r2SCAN run on ordered Ta0.5Nb0.5N (space group C2/m), applied [001]–[010] shear of +1.5% finished: density of states within about 0.2 eV of the Fermi level = 0.300 states/eV per atom, energy relative to the unstrained cell = 1.210 meV/atom, shear stress = 2.377 GPa